First-principles data

* gas-phase reaction Ta(NtBu)(NEt2)3 + H2O → Ta(NtBu)(NEt2)2(OH) + HNEt2: PBE0-D3(BJ) (remark: not checked against measurements) reaction enthalpy at 298 K -47.3 kJ mol⁻¹, entropy of reaction at 298 K and 1 bar 47 J/(mol K)
* the gas-phase reaction cyclo[C(CH2)CHCHCHCH] → cyclo[C(CH2)CHCCHCH] + H: ωB97M-V//PBE0-D3(BJ) (remark: not checked against measurements) reaction enthalpy at 298 K 489.1 kJ mol⁻¹